Calculated properties

TeS2 (space group P41212, No. 92) by DFT (PBEsol) => optical transition energy (median) 2.460 eV
PbGe3Te4 (space group R3m, No. 160) by DFT (LDA) => optical transition energy (median) 1.981 eV
Ba2TiGeO6 (space group P4/mmm, No. 123) by DFT (PBEsol) => optical transition energy (median) 7.484 eV
Mg2HgO3 (space group P2/m) by DFT (r2SCAN) => optical transition energy (median) 5.912 eV
Sr2BaAsPO8 (space group R3m, No. 160) by DFT (PBEsol) => optical transition energy (median) 10.43 eV
4H-SnS2 (space group P63mc, No. 186), at a pressure of 8 GPa by r2SCAN+rVV10 => optical transition energy (median) 5.627 eV
Cu2CdSiO2Te2 (space group C2) by DFT (PBEsol) => optical transition energy (median) 3.393 eV
ZnGeP2 (space group Pmm2, No. 25) by EV93 => optical transition energy (median) 4.411 eV
IrSnTe (space group P21/c) by r2SCAN+rVV10 => optical transition energy (median) 3.100 eV
InB3N2P2 (space group Pmm2, No. 25) by mBJ => optical transition energy (median) 2.650 eV
Mg2LuSbO6 (space group C2/m) by DFT (r2SCAN) => optical transition energy (median) 10.02 eV
Al3BNP3 (space group Cm, No. 8), +1% isotropic strain within the (010) plane by DFT (r2SCAN) => optical transition energy (median) 5.326 eV, energy difference ΔE with respect to the unstrained lattice 2.457 meV/atom, average in-plane normal stress (+ tensile, − compressive) 2.566 GPa
Al4CO4 (space group Cmc21, No. 36), +1% strain applied along the [100] axis by SCAN => optical transition energy (median) 9.747 eV, energy difference ΔE with respect to the unstrained lattice 0.816 meV/atom, uniaxial stress σ (positive in tension) 2.310 GPa
ordered Si0.5Sn0.5 (space group P3m1, No. 156) by DFT (r2SCAN) => optical transition energy (median) 3.457 eV
lead hafnium tin oxide Pb2HfSnO6 (space group P4/mmm, No. 123) by G0W0+BSE => optical transition energy (median) 5.814 eV
lanthanum aluminum selenide LaAlSe2 (space group Cm, No. 8), at a pressure of 1.5 GPa by SCAN+rVV10 => optical transition energy (median) 3.199 eV
Ge (space group P43212), +3% biaxial strain in the (100) plane by mBJ => optical transition energy (median) 2.388 eV
alpha-AgAlO2 by SCAN => optical transition energy (median) 5.293 eV
Cs6BiSbSe6 (space group R3m, No. 160), cell parameters taken from Cs6BiSbTe6 by DFT (PBEsol) => optical transition energy (median) 4.860 eV
barium zinc fluoride Ba2ZnF6 (space group I4/mmm, No. 139) by DFT (PBEsol) => optical transition energy (median) 12.54 eV
gold cadmium mercury bromide Au4CdHgBr8 (space group Amm2, No. 38) by DFT (r2SCAN) => optical transition energy (median) 6.263 eV
La2Ti2O5Se2 (space group I4/mmm, No. 139), cell parameters taken from La2Hf2O5Se2 by DFT (PBEsol) => optical transition energy (median) 4.458 eV
chalcopyrite CuBSe2 (space group I-42d), -4.5% biaxial strain in the (001) plane by DFT (r2SCAN) => optical transition energy (median) 5.049 eV, energy difference ΔE with respect to the unstrained lattice 34.98 meV/atom, average in-plane normal stress (+ tensile, − compressive) -7.791 GPa
indium tungsten nitride InWN3 (space group Pmc21, No. 26) by HSE06+BSE => optical transition energy (median) 4.572 eV
Rb3SF (space group Pm-3m) by DFT (PBEsol) => optical transition energy (median) 5.397 eV
stannite Cu2HgSnS4, at a pressure of 6 GPa by DFT (r2SCAN) => optical transition energy (median) 3.530 eV
K2HgSiSSe3 (space group Cm, No. 8) by DFT (r2SCAN) => optical transition energy (median) 5.500 eV
lithium indium gallium sulfide Li2InGaS4 (space group I-42m, No. 121) by DFT (r2SCAN) => optical transition energy (median) 6.969 eV
lutetium tantalum niobium oxide Lu2TaNbO8 (space group P2, No. 3) by DFT (PBEsol) => optical transition energy (median) 8.138 eV
SiCl3 (space group R-3, No. 148), at a pressure of 1 GPa by HSE06+BSE => optical transition energy (median) 9.221 eV
MgPb3S2SeTe (space group I4mm), +0.8% uniaxial strain along [110] by DFT (r2SCAN) => optical transition energy (median) 3.277 eV, energy difference ΔE with respect to the unstrained lattice 0.319 meV/atom, uniaxial stress σ (positive in tension) 0.472 GPa
CsMg3ZnPAs2 (space group Pmm2), -1.5% biaxial strain in the (010) plane by GAM => optical transition energy (median) 3.874 eV, energy difference ΔE with respect to the unstrained lattice 2.926 meV/atom, average in-plane normal stress (+ tensile, − compressive) -1.116 GPa